First-principles data

Task: estimate the optB86b-vdW result for a neutral Ti-on-Mo antisite in Ti2MoBi [P4/mmm] (32-atom cell).
Answer: electronic density of states near the Fermi level (within about 0.4 eV) 0.801 states/eV per atom

Q: What does WC give for Ta substituting for Sc in ScPtGa [Pnma] (1 in 8)?
A: The electronic density of states near the Fermi level (within about 0.4 eV) is 0.521 states/eV per atom.

Q: What does MS-PBEl give for a cadmium atom occupying a silver lattice site in ZnAg2Ca3 [C2/m] (1 of 8 replaced)?
A: The electronic density of states near the Fermi level (within about 0.4 eV) is 0.678 states/eV per atom.

Task: estimate the DFT-r2SCAN result for MoTa3Ti4C6 [P1].
Answer: electronic density of states near the Fermi level (within about 0.4 eV) 0.371 states/eV per atom and ΔH_mix relative to Ti2Ta2C3 (C2/m) and Ti2Mo2C3 (C2/m) 1.359 meV atom⁻¹

Q: What does DFT-PBEsol give for VS2 [R3m]?
A: The electronic density of states near the Fermi level (within about 0.4 eV) is 0.509 states/eV per atom, the spin polarization ratio near the Fermi energy is -21.62 % and the largest local magnetic moment (spin contribution) is 0.890 μ_B.

Task: estimate the SOGGA result for Mo3Ta3C4 [P4mm].
Answer: electronic density of states near the Fermi level (within about 0.4 eV) 0.521 states/eV per atom

Task: estimate the r2SCAN+rVV10 result for a neutral arsenic interstitial in Sc3AsS2 [Immm] (30 atoms per supercell).
Answer: electronic density of states near the Fermi level (within about 0.4 eV) 0.401 states/eV per atom

Q: What does DFT-r2SCAN give for VNaCs2I6 [P-3m1] (remark: doubtful: the run may have ended in a false, metastable or unconverged electronic or spin state)?
A: The electronic density of states near the Fermi level (within about 0.4 eV) is 0.391 states/eV per atom, the spin polarization ratio near the Fermi energy is 86.95 % and the largest local magnetic moment (spin contribution) is 2.128 μ_B.